First-principles data

Q: What does r2SCAN+rVV10 with HSE06 band edges give for I-42d SiO2(110) on Pnnm CaCl2(010)?
A: The E$_{v}$(SiO$_{2}$) - E$_{v}$(CaCl$_{2}$) is -1.14 eV and the E$_{c}$(SiO$_{2}$) - E$_{c}$(CaCl$_{2}$) is -0.36 eV.

Task: estimate the r2SCAN+rVV10 with HSE06 band edges result for a PZT 50/50 (110) [I4mm] [perovskite (100)]/SrMg$_{2}$Sb$_{2}$(0001) [P$\bar{3}$m1] junction.
Answer: E$_{v}$(Pb$_{2}$ZrTiO$_{6}$) - E$_{v}$(SrMg$_{2}$Sb$_{2}$) -2.76 eV

Task: estimate the r2SCAN+rVV10 with HSE06 band edges result for a RbPrSe$_{2}$(0001) [R$\bar{3}$m]/SrCaSn(001) [Pnma] junction (remark: 4f levels left out).
Answer: E$_{v}$(RbPrSe$_{2}$) - E$_{v}$(SrCaSn) -2.52 eV and E$_{c}$(RbPrSe$_{2}$) - E$_{c}$(SrCaSn) -0.62 eV

Q: What does r2SCAN+rVV10 with HSE06 band edges give for a lanthanum gallate (110) [Pnma]/molybdenum diselenide (0001) [P6$_{3}$/mmc] junction?
A: The E$_{v}$(LaGaO$_{3}$) - E$_{v}$(MoSe$_{2}$) is -1.83 eV and the E$_{c}$(LaGaO$_{3}$) - E$_{c}$(MoSe$_{2}$) is 2.27 eV.

Q: What does r2SCAN+rVV10 with HSE06 band edges give for Pnma LaCrO3(001) on Pnma CaTiO3(001)?
A: The E$_{v}$(LaCrO$_{3}$) - E$_{v}$(CaTiO$_{3}$) is 1.10 eV and the E$_{c}$(LaCrO$_{3}$) - E$_{c}$(CaTiO$_{3}$) is 1.58 eV.

Task: estimate the r2SCAN+rVV10 with HSE06 band edges result for a HgCdO$_{2}$(100) [C2/m]/CaZn$_{2}$As$_{2}$(0001) [P$\bar{3}$m1] junction.
Answer: E$_{v}$(HgCdO$_{2}$) - E$_{v}$(CaZn$_{2}$As$_{2}$) -1.98 eV and E$_{c}$(HgCdO$_{2}$) - E$_{c}$(CaZn$_{2}$As$_{2}$) -1.34 eV

Task: estimate the r2SCAN+rVV10 with HSE06 band edges result for Cmce P(010) on P41212 TeO2(101).
Answer: E$_{v}$(P) - E$_{v}$(TeO$_{2}$) 2.54 eV and E$_{c}$(P) - E$_{c}$(TeO$_{2}$) -1.20 eV

Q: What does r2SCAN+rVV10 with HSE06 band edges give for a Ba$_{3}$W$_{2}$O$_{9}$(11$\bar{2}$3) [R$\bar{3}$c]/lanthanum aluminate (11$\bar{2}$0) [R$\bar{3}$c] junction?
A: The E$_{v}$(Ba$_{3}$W$_{2}$O$_{9}$) - E$_{v}$(LaAlO$_{3}$) is -0.75 eV and the E$_{c}$(Ba$_{3}$W$_{2}$O$_{9}$) - E$_{c}$(LaAlO$_{3}$) is -1.07 eV.

Task: estimate the r2SCAN+rVV10 with HSE06 band edges result for a lithium zinc phosphide (110) [F$\bar{4}$3m]/indium antimonide (110) [F$\bar{4}$3m] junction.
Answer: E$_{v}$(LiZnP) - E$_{v}$(InSb) -0.48 eV and E$_{c}$(LiZnP) - E$_{c}$(InSb) 1.29 eV

Q: What does r2SCAN+rVV10 with HSE06 band edges give for an yttrium orthosilicate (20$\bar{1}$) [C2/c]/niobium pentoxide (001) [C2/c] junction?
A: The E$_{v}$(Y$_{2}$SiO$_{5}$) - E$_{v}$(Nb$_{2}$O$_{5}$) is 0.06 eV and the E$_{c}$(Y$_{2}$SiO$_{5}$) - E$_{c}$(Nb$_{2}$O$_{5}$) is 2.51 eV.

Q: What does r2SCAN+rVV10 with HSE06 band edges give for a strontium disulfide (112) [I4/mcm]/tungsten diselenide (0001) [P6$_{3}$/mmc] junction?
A: The E$_{v}$(SrS$_{2}$) - E$_{v}$(WSe$_{2}$) is 0.71 eV and the E$_{c}$(SrS$_{2}$) - E$_{c}$(WSe$_{2}$) is 1.67 eV.

Q: What does r2SCAN+rVV10 with HSE06 band edges give for a strontium tungstate (001) [I4$_{1}$/a]/bismuth oxyfluoride (001) [P4/nmm] junction?
A: The E$_{v}$(SrWO$_{4}$) - E$_{v}$(BiOF) is -0.43 eV.

Task: estimate the r2SCAN+rVV10 with HSE06 band edges result for a zirconium diselenide (0001) [P$\bar{3}$m1]/niobium pentoxide (111) [C2/c] junction.
Answer: E$_{v}$(ZrSe$_{2}$) - E$_{v}$(Nb$_{2}$O$_{5}$) 2.05 eV and E$_{c}$(ZrSe$_{2}$) - E$_{c}$(Nb$_{2}$O$_{5}$) -1.21 eV

Q: What does r2SCAN+rVV10 with HSE06 band edges give for an indium germanate (010) [C2/m]/germanium dioxide (100) [P4$_{2}$/mnm] junction?
A: The E$_{v}$(In$_{2}$Ge$_{2}$O$_{7}$) - E$_{v}$(GeO$_{2}$) is 0.43 eV and the E$_{c}$(In$_{2}$Ge$_{2}$O$_{7}$) - E$_{c}$(GeO$_{2}$) is 0.56 eV.

Task: estimate the r2SCAN+rVV10 with HSE06 band edges result for F-43m CdTe(110) on P21/c Pb2O3(100).
Answer: E$_{v}$(CdTe) - E$_{v}$(Pb$_{2}$O$_{3}$) 1.67 eV and E$_{c}$(CdTe) - E$_{c}$(Pb$_{2}$O$_{3}$) 0.97 eV

Q: What does r2SCAN+rVV10 with HSE06 band edges give for Pca21 ZrO2(100) on I-42d CuBS2(101)?
A: The E$_{v}$(ZrO$_{2}$) - E$_{v}$(CuBS$_{2}$) is -3.12 eV and the E$_{c}$(ZrO$_{2}$) - E$_{c}$(CuBS$_{2}$) is -0.35 eV.

Task: estimate the r2SCAN+rVV10 with HSE06 band edges result for a tin dioxide (100) [P4$_{2}$/mnm]/CaZn$_{2}$P$_{2}$(10$\bar{1}$1) [P$\bar{3}$m1] junction.
Answer: E$_{v}$(SnO$_{2}$) - E$_{v}$(CaZn$_{2}$P$_{2}$) -3.47 eV and E$_{c}$(SnO$_{2}$) - E$_{c}$(CaZn$_{2}$P$_{2}$) -2.12 eV

Q: What does r2SCAN+rVV10 with HSE06 band edges give for P21/c La2SiO5(010) on R-3m AgScO2(01-12)?
A: The E$_{v}$(La$_{2}$SiO$_{5}$) - E$_{v}$(AgScO$_{2}$) is -1.39 eV and the E$_{c}$(La$_{2}$SiO$_{5}$) - E$_{c}$(AgScO$_{2}$) is 1.33 eV.

Task: estimate the r2SCAN+rVV10 with HSE06 band edges result for an aluminum phosphide (110) [F$\bar{4}$3m]/germanium monosulfide (100) [Pnma] junction.
Answer: E$_{v}$(AlP) - E$_{v}$(GeS) -0.39 eV and E$_{c}$(AlP) - E$_{c}$(GeS) 0.19 eV

Task: estimate the HSE06 hybrid DFT result for a silver gallium selenide (101) [I$\bar{4}$2d]/silver aluminum selenide (101) [I$\bar{4}$2d] junction (remark: not checked against measurements).
Answer: E$_{v}$(AgGaSe$_{2}$) - E$_{v}$(AgAlSe$_{2}$) 0.26 eV and E$_{c}$(AgGaSe$_{2}$) - E$_{c}$(AgAlSe$_{2}$) -0.65 eV

Q: What does r2SCAN+rVV10 with HSE06 band edges give for an aluminum phosphide (110) [F$\bar{4}$3m]/strontium uranate (11$\bar{2}$0) [R$\bar{3}$m] junction?
A: The E$_{v}$(AlP) - E$_{v}$(SrUO$_{4}$) is 2.25 eV and the E$_{c}$(AlP) - E$_{c}$(SrUO$_{4}$) is 1.15 eV.

Q: What does r2SCAN+rVV10 with HSE06 band edges give for a MgBe$_{2}$N$_{2}$(0001) [P$\bar{3}$m1]/manganese phosphorus trisulfide (001) [C2/m] junction?
A: The E$_{v}$(MgBe$_{2}$N$_{2}$) - E$_{v}$(MnPS$_{3}$) is 1.27 eV and the E$_{c}$(MgBe$_{2}$N$_{2}$) - E$_{c}$(MnPS$_{3}$) is 3.71 eV.

Q: What does r2SCAN+rVV10 with HSE06 band edges give for a magnesium selenide (100) [Fm$\bar{3}$m]/tin diselenide (0001) [P$\bar{3}$m1] junction?
A: The E$_{v}$(MgSe) - E$_{v}$(SnSe$_{2}$) is 0.82 eV and the E$_{c}$(MgSe) - E$_{c}$(SnSe$_{2}$) is 2.08 eV.

Task: estimate the r2SCAN+rVV10 with HSE06 band edges result for an AlInP$_{2}$(112) [P$\bar{4}$m2] [zincblende (110)]/InGaAs$_{2}$(112) [P$\bar{4}$m2] [zincblende (110)] junction (remark: not checked against measurements).
Answer: E$_{v}$(AlInP$_{2}$) - E$_{v}$(InGaAs$_{2}$) -0.85 eV and E$_{c}$(AlInP$_{2}$) - E$_{c}$(InGaAs$_{2}$) 0.77 eV